Within DFT (r2SCAN), S at the Σ7 (21-30)[0001] STGB in hcp Ru (substituting for Ru, 3.28 solute atoms per nm²) (remark: the solute changed the boundary's structure) is found to have a shortest S-Ru contact of 2.17 Å, a S solute Bader net charge of -0.60 e and an extra boundary-normal displacement of the grains compared with the clean boundary (positive = expansion) of -0.13 Å.